## α-quartz SiO2 (P3221, no. 154), tin-for-silicon substitution adjacent to a hydrogen interstitial, charge -1, C1 symmetry
RPBE at r2SCAN's lattice results
bond length H-O (at the defect, 72-site cell, one k-point): 1.001 Å
distance H···O (to the nearest acceptor that the defect's H faces, 72-site cell, one k-point): 1.519 Å

## monoclinic HfO2 (P21/c, no. 14), aluminum-for-hafnium substitution adjacent to a hydrogen interstitial, charge 0, C1 symmetry
HSE06 at r2SCAN's lattice results
bond length H-O (at the defect): 0.968 Å
distance H···O (to the nearest acceptor that the defect's H faces): 2.067 Å
mean distance from Al to 3 O neighbours (for the defect's Al): 1.896 Å

## alpha-Al2O3, hydrogen interstitial adjacent to a native oxygen interstitial, charge +1, C1 symmetry
r²SCAN results
bond length H-O (the shortest at the defect, 80-site cell, one k-point): 1.054 Å
distance H···O (to the nearest acceptor that the defect's H faces, 80-site cell, one k-point): 1.339 Å
bond length O-H (the 2nd shortest at the defect, 80-site cell, one k-point): 1.339 Å
net spin moment: 0 μB

## monoclinic ZrO2 (P21/c, no. 14), yttrium-for-zirconium substitution adjacent to a hydrogen interstitial, charge 0, C1 symmetry
PBEsol at r2SCAN's lattice results
bond length H-O (at the defect): 0.995 Å
distance H···O (to the nearest acceptor that the defect's H faces): 1.873 Å